Computed values

Within r2SCAN, the point defect V_Hf× in HfTi₃P₂ (I4mm) (30-atom cell) is found to have a density of states within about 0.4 eV of the Fermi level of 0.667 states/eV per atom.

Within r2SCAN, La₃Ni₈Sn (Cm) is found to have a density of states within about 0.4 eV of the Fermi level of 0.728 states/eV per atom.

La₂ZrPd₉ (P4/mmm) was studied in r2SCAN+rVV10, where its density of states within about 0.4 eV of the Fermi level equals 0.211 states/eV per atom.

MoRu₁₀Co (R-3) was studied in vdW-DF-cx, where its density of states within about 0.4 eV of the Fermi level equals 1.126 states/eV per atom.

Cd substituting for Mg in Mg2Sc2Ag3Zn (P-4m2) (12.5% Cd) was studied in AM05, where its density of states within about 0.4 eV of the Fermi level equals 0.580 states/eV per atom.

The point defect V_Sr× in Ba₃Sr₂Al₅Sn (P-6m2) (33-atom cell) was studied in r2SCAN, where its density of states within about 0.4 eV of the Fermi level equals 0.450 states/eV per atom.

Within HISS, Ta₂Co (I4/mcm) is found to have a density of states within about 0.4 eV of the Fermi level of 0.618 states/eV per atom.

Within r2SCAN, a neutral Rh vacancy in BaRhCu2 (R3m) (32-atom cell) (remark: doubtful: the average over energy may be far from the value at the Fermi level itself, and can even change the other way) is found to have a density of states within about 0.4 eV of the Fermi level of 0.516 states/eV per atom.